* Ba2CaCrO6 (Fm-3m): r2SCAN+U total magnetic moment per atom 0.00 μB per atom
* Na2TaIrSb2 (No. 115): r2SCAN+rVV10 total magnetic moment per atom 0.00 μB per atom
* CdClF (No. 129): r2SCAN+D4 total magnetic moment per atom 0.00 μB per atom
* CaThIr (No. 63): r2SCAN+rVV10 total magnetic moment per atom 0.00 μB per atom
* HfSiSe (No. 129): r2SCAN+rVV10 total magnetic moment per atom 0.00 μB per atom
* InGe2TaO8 (No. 15): DFT-r2SCAN total magnetic moment per atom 0.00 μB per atom
* KLaSiS4 (P21): r2SCAN+rVV10 total magnetic moment per atom 0.00 μB per atom
* delafossite LaCuO2: DFT-r2SCAN total magnetic moment per atom 0.00 μB per atom
* Sr3YInO6 (No. 167): DFT-r2SCAN total magnetic moment per atom 0.00 μB per atom
* SmNi4Si (No. 65): DFT-r2SCAN (remark: 4f moments left out) total magnetic moment per atom 0.00 μB per atom
* Th2COF2 (No. 115): r2SCAN+rVV10 total magnetic moment per atom 0.00 μB per atom
* Ba3Se2F2 (No. 199): r2SCAN+rVV10 total magnetic moment per atom 0.00 μB per atom